Compound & Case & Theory & Lowest Wiberg bond order from Fe to the ligand's carbonyl O & Highest Wiberg bond order from Fe to the ligand's carbonyl O & Wiberg bond order from Fe to hydroxide & Lowest Wiberg bond order from Fe to water & Highest Wiberg bond order from Fe to water \\
\hline
aqueous species Fe(C5H7O2)(OH)(H2O)3⁺ & octahedral, sextet, ligand bound by 2 carbonyl O; ligand, in any protonation state: acetylacetonate & ωB97M-V/SMD//B3LYP-D4 with no outer waters & 0.26 & 0.34 & 0.60 & 0.17 & 0.19 \\